formula & case & functional & remark & polarization reversal barrier [meV per formula unit] \\
\hline
lutetium-doped wurtzite Al$_{0.83}$Sc$_{0.17}$N (2.08% of cation sites) & zero external stress, single Al$_{39}$Sc$_{8}$LuN$_{48}$ SQS cell, lowest-lying free (unconstrained) switching path found, 48-f.u. cell & r2SCAN & not checked against measurements & 75.9 \\